With GGA-PBEsol, we obtain for aluminum atoms randomly occupying palladium lattice sites in PdAl in P2_13 (12% of Pd sites, equivalent to 6.2 per 100 total lattice sites) a closest Pd···Pd contact of 2.88 Å, a minimum Pd–Al nearest-neighbor distance of 2.46 Å and a closest Al···Al contact of 2.60 Å.